GGA-PBEsol predicts that Ti2TaNbO8 in Pm (+0.8% biaxial strain in the (100) plane) (remark: doubtful) has an average DOS within approximately ±0.4 eV of the Fermi level of 0.476 states/eV per atom.
GGA-PBEsol predicts that Mg5In2 in C2/m (+1% biaxial strain in the (100) plane) has an average DOS within approximately ±0.4 eV of the Fermi level of 0.365 states/eV per atom and an average in-plane normal stress (+ tensile, − compressive) of 0.719 GPa.
r²SCAN gives monoclinic N<sub>3</sub>Ti<sub>2</sub>Zr in C2/m ((010) biaxial strain, ε<sub>∥</sub> = +2.4%, ε<sub>⊥</sub> = 0) an average DOS within approximately ±0.4 eV of the Fermi level of 0.411 states/eV per atom, a strain energy of 22.33 meV/atom and an average in-plane normal stress (+ tensile, − compressive) of 13.79 GPa.
WC gives monoclinic Fe<sub>2</sub>Mn in C2/m (uniaxial strain ε = +2.4% along [001]) an average DOS within approximately ±0.4 eV of the Fermi level of 1.131 states/eV per atom and a largest local magnetic moment (spin contribution) of 1.522 Bohr magnetons.
PBE+D3(BJ) gives orthorhombic Mo<sub>2</sub>S<sub>8</sub>WZr in Pmm2 (uniaxial strain ε = -2% along [100]) (remark: doubtful: the average over energy may be far from the value at the Fermi level itself, and can even change the other way) an average DOS within approximately ±0.4 eV of the Fermi level of 0.298 states/eV per atom.
r²SCAN gives monoclinic Al<sub>8</sub>C<sub>3</sub>Sn<sub>3</sub> in C2/m (under 5 GPa) (remark: doubtful) an average DOS within approximately ±0.4 eV of the Fermi level of 0.228 states/eV per atom.
r²SCAN+D3(BJ)-ATM predicts that trigonal B<sub>5</sub>N<sub>8</sub>Sc<sub>3</sub> in P3m1 (at the lattice parameters of Al<sub>3</sub>B<sub>5</sub>N<sub>8</sub>) has an average DOS within approximately ±0.4 eV of the Fermi level of 0.240 states/eV per atom.
r²SCAN gives RuCo11 in Pmm2 (-2% biaxial strain in the (001) plane) an average DOS within approximately ±0.4 eV of the Fermi level of 0.864 states/eV per atom, a spin polarisation near the Fermi level of -59.39 % and a largest local magnetic moment (spin contribution) of 1.944 Bohr magnetons.
GGA-PBEsol gives monoclinic O<sub>4</sub>TiV in Pc ([010] axis strained by -2.25%, remaining dimensions unchanged) (remark: doubtful: the cell's symmetry or starting geometry may have kept it from a lower structure) an average DOS within approximately ±0.4 eV of the Fermi level of 0.419 states/eV per atom, a spin polarisation near the Fermi level of 82.92 %, a largest local magnetic moment (spin contribution) of 0.722 Bohr magnetons, a strain energy of 5.862 meV/atom and a uniaxial stress σ (positive in tension) of -5.762 GPa.
MS2 predicts that orthorhombic Ag<sub>12</sub>SbSn<sub>3</sub> in Pmm2 (uniaxial strain ε = +1.5% along [100]) has an average DOS within approximately ±0.4 eV of the Fermi level of 0.251 states/eV per atom.
GGA-PBEsol predicts that cubic GeMn<sub>2</sub>O<sub>4</sub> in Fd-3m (remark: not the ground state; doubtful) has an average DOS within approximately ±0.4 eV of the Fermi level of 0.193 states/eV per atom and a spin polarisation near the Fermi level of 55.55 %.
GGA-PBEsol gives cubic CCo<sub>3</sub>Zn in Pm-3m (AFM stacking of FM (111) layers) (remark: doubtful) an average DOS within approximately ±0.4 eV of the Fermi level of 0.972 states/eV per atom.